perovskite BiInO3 (Pna2_1) by r²SCAN -> average on-site harmonic force constant for bismuth 192 N/m, average on-site harmonic force constant for indium 248 N/m, average on-site harmonic force constant for oxygen 147 N/m
Pr2O2Se (P-3m1), at 600 K by r²SCAN -> κ_lat (a axis) 6.8 W/mK, κ_L,b 6.8 W/mK, lattice thermal conductivity κ_l in the c direction 4.8 W/mK
SrBi3 (Pm-3m) by r²SCAN -> intrinsic resistivity at 300 K 43.0 μΩ·cm
Ca4PtZn3 (Pmm2) by r²SCAN -> superconducting pairing gap 0.029 meV, London penetration depth λ_L 59 nm, SC coherence length (ξ) 2400 nm, Sommerfeld constant γ including the electron-phonon factor (1 + λ) 18 mJ/(K² mol of formula units), total density of states at E_F (spin up + spin down) 0.69 per eV per atom, plasma energy ħω_p 4.0 eV